Calculated properties

Task: estimate the r2SCAN result for cobalt on the aluminum site in rhombohedral aluminum fluoride.
Answer: Co–F nearest-neighbour bond length for charge -1 1.98 Å and off-center distance of the Co dopant, charge state -1 0.00 Å